Simulation summary

compound & space group & method & remark & result \\
\hline
Ga2 Li2 Se1 Te3 & C2, #5 & DFT (PBEsol) & - & hole mass (harmonic mean over directions) 0.343 m_e; shear modulus (Hill average) 13.34 GPa; Young's modulus (Hill average) 35.13 GPa; highest zone-centre vibration of the computed cell 349.7 cm⁻¹; Poisson's ratio (Hill average) 0.317; longitudinal speed of sound in a polycrystal 3.292 km/s \\
NaHgF3 & R3c & r²SCAN+D3(BJ)-ATM & doubtful & hole mass (harmonic mean over directions) 3.011 m_e \\